CsCaH₃ (caesium calcium hydride) [R-3m], neutral Oᵢ center, biaxially strained by -1% in the (111) plane (ordered-cell indices), supercell of 45 atoms, chemical potentials of the pure elements / DFT-r2SCAN / ΔEf -3.82 eV
CoCu intermetallic [C2/m] / EAM (force field) / volume per atom 11.4 A^3/atom
FeB-type TiSi [Pnma], (100) surface, 12.9 Å film / DFT-PBEsol / γ_surf 2.59 J/m2
FeSi-type osmium monosilicide [P2₁3], (001) surface plane, slab thickness = 9.6 Å / DFT-PBE / workfunction 4.89 eV
CoFe intermetallic [P2₁/m], (010) surface plane, slab thickness = 9.9 Å / DFT-PBEsol / calculated bandgap energy 0.00 eV; vs experiment: bulk CoFe (phase not stated): band gap = 0 eV (metallic, no gap)
rutile (titanium(IV) oxide), (110) surface plane, slab thickness = 9.7 Å / PBE+U / electron affinity 5.47 eV; vs experiment: TiO2 (rutile, P42/mnm): electron affinity = 3.9 eV (approximate)
hexagonal copper(II) sulphide, (0001) surface plane, slab thickness = 13.5 Å / DFT-PBE / workfunction 3.75 eV
ScNbS₂Se₂ [P3m1], As_Se center (next to 3 Nb), site fraction 1/8 / DFT-PBE / density of states within about 0.4 eV of the Fermi energy 0.578 states/eV per atom
ordered Sn₀.₂₅Ge₀.₂₅Si₀.₅O₂ [C2/m] / DFT-PBEsol / lattice parameter a 8.757 Å / b 5.760 Å / lattice parameter c 4.409 Å
SnMoS₄ (tin molybdenum sulfide) [Cm] / optB86b-vdW / density of states within about 0.2 eV of the Fermi energy 0.339 states/eV per atom
Ga₃AsP₂ [Cc] / DFT-PBE / ρ 4.406 g/cc / average nearest-neighbor distance ⟨dNN⟩ 2.398 Å / lattice parameter a 6.835 Å / b 11.84 Å / lattice parameter c 6.834 Å / conventional unit-cell parameter β 109.4 deg
β-trisilicon tetranitride [P6₃/m], neutral Liᵢ center, 28-atom supercell, Si-rich conditions / PBE+D3(BJ) (remark: doubtful: it includes the strain energy of another functional's geometry) / ΔEf 1.77 eV